DFT results

## CdCuO₂ (Cmme), start: HSE06
spin-polarised G0W0 from HSE06 (with r²SCAN+U's spin-orbit coupling added) results
band gap by G0W0 from HSE06 with spin-orbit coupling: 2.32 eV
splitting of the conduction edge between the spins by G0W0 from HSE06 with spin-orbit coupling: 0.00 eV
margin from the conduction edge up to the lowest empty d level by G0W0 from HSE06 with spin-orbit coupling: 1.30 eV